Computed values

1. (100)-oriented NbW8 surface (I4/mmm, no. 139), slab thickness = 9.5 Å: GGA-PBEsol surface energy 4.32 J/m2
2. (0001)-oriented Mn2Ga2Si surface (P-3m1, no. 164), slab thickness = 10.0 Å: CHGNet 0.3.0 (machine-learned potential) surface energy 0.51 J/m2
3. (111)-oriented Mg6Si2N surface (Fm-3m, no. 225), slab thickness = 19.5 Å: GGA-PBEsol surface energy 0.81 J/m2
4. (100)-oriented α-thorium tetrachloride surface, slab thickness = 9.7 Å: PET-OMat-S (machine-learned potential) surface energy 0.07 J/m2
5. MgSnN2 (Pna21), (100) surface, 14.8 Å film: HSE surface energy 1.77 J/m2
6. (100)-oriented Pd4Au4Ag surface (I4/mmm, no. 139), slab thickness = 4.2 Å: EAM (force field) surface energy 1.52 J/m2
7. (110)-oriented strontium pyrovanadate surface (C2/m, no. 12), slab thickness = 5.9 Å: r²SCAN surface energy 0.63 J/m2
8. (10-10)-oriented LaScNi2Ga2 surface (P-3m1, no. 164), slab thickness = 7.4 Å: r²SCAN (remark: doubtful: the cells may differ in a second way, such as a distortion that only some of them made, so their differences needn't come from the stated change) surface energy 1.22 J/m2